Computed values

We ran r²SCAN on PaCoSn in F-43m (temperature: 300) and found that its κ_ph ∥ c (300 K, BTE, r2SCAN) is 14.11 W/m-K.
When Bi2 Sb2 Sn1 in P3m1 is calculated with r2SCAN+rVV10, the signed spin polarisation of the current (majority +, minority −) is 0.00 %, the √⟨v_F²⟩ is 6.50 10⁵ m/s, the ω_p,min over all directions is 2.98 eV, the resistivity–MFP product is 35.0 10⁻¹⁶ Ω m², the ρλ along the best axis is 34.0 10⁻¹⁶ Ω m² and the resistivity × electron MFP, worst axis is 37.3 10⁻¹⁶ Ω m².
When cassiterite (stannic oxide) is calculated with Boltzmann equation in r2SCAN, the off-diagonal share of the lattice thermal conductivity at 300 K from r2SCAN Boltzmann transport is 0.33 %, the κ_L anisotropy (max/min) at 300 K from the r²SCAN phonon BTE is 1.53, the smallest principal value of the lattice thermal conductivity tensor at 300 K from the Boltzmann transport equation with r²SCAN is 39.24 W/m-K, the average frequency-normalised phonon linewidth at 300 K (Boltzmann transport, r2SCAN) is 0.67 % and the BTE-calculated mean phonon thermal conductivity κ_ph at 300 K using the r²SCAN functional is 46.13 W/m-K. In the lab, it shows a thermal conductivity of 30.3 W/(m K) (ceramic, 311 K, 98% SnO2, bulk density 6.62 g/cm3).
We ran r²SCAN on Cr1 Lu2 O8 Th1 in P4̄2m and found that its net magnetization is 0.00 μ_B/atom.
When Co1 Mn1 Si3 in Pbcn is calculated with r²SCAN, the compression modulus is 199 GPa.
We ran r²SCAN on the (100) surface of rock-salt VC in Fm-3m and found that its electron work function is 4.28 eV. In the lab, VC (Fm-3m) shows a work function of 3.85 eV (298 K).
We ran r²SCAN on As6 Mg4 Rh7 in Im3̄m and found that its net magnetization is 0.00 μ_B/atom.
When Na1 O4 Pt1 Rh1 in Imma is calculated with HSE06, the calculated band gap is 2.84 eV.